Computed values

Formula; Case; Functional; Remark; N–Zn separation averaged over 4 neighbours of the defect's nitrogen atom (64-site supercell, single-k-point sampling) [Å]
zinc-blende ZnSe; Se vacancy complexed with N replacing Se, charge state +1, Cs symmetry; RPBE at r2SCAN's lattice; the structure may be metastable in r2SCAN; 1.965